formula	symmetry	system	functional	remark	result
strontium silver aluminum antimonide (SrAg<sub>2</sub>AlSb)	I4mm, tetragonal	-	PET-OMat-S (machine-learned potential)	-	E<sub>form</sub> -0.40 eV/atom
SnGeSb<sub>2</sub>Te<sub>5</sub>	Cm, monoclinic	-	MACE-MPA-0 (machine-learned potential)	-	cell volume per atom 33.9 Å³ per atom
AlB3N2P2	Cm	(010) surface, 6.1 Å film	PBE+D3	-	E<sub>vac</sub> − E<sub>VBM</sub> 4.99 eV
copper nickel iodide (CuNi<sub>2</sub>I<sub>6</sub>)	C2/m, monoclinic	-	PBE+D3(BJ)	not the ground state	DOS at the Fermi level 0.729 states/eV per atom; degree of spin polarisation around E<sub>F</sub> 57.82 %; maximum local spin moment 1.138 μB
MoSeTe	-	neutral antisite Se on the Mo sublattice in a sheet, supercell size: 36 atoms, reference: pure elements	PBE	-	formation energy E<sub>f</sub> 4.19 eV
ZnGeAsP	I2<sub>1</sub>2<sub>1</sub>2<sub>1</sub>, orthorhombic	-	SCAN	doubtful: it includes the strain energy of another functional's geometry	E<sub>form</sub> -0.22 eV/atom
ceria (CeO2)	Fm-3m	N substituting for O, 25% N	PBE	-	unit cell dimension a 5.496 Å; mean distance between the dopant and its 4 nearest neighbours 2.385 Å; change in average atomic volume 1.799 %
Ta-Nb compound TaNb<sub>3</sub>	Fm-3m, cubic	(110) slab, 6.9 Å thick	PBEsol	-	average nearest-neighbor distance 2.780 Å; height difference between the highest and lowest nuclei in the film 4.539 Å; smallest interatomic separation 2.759 Å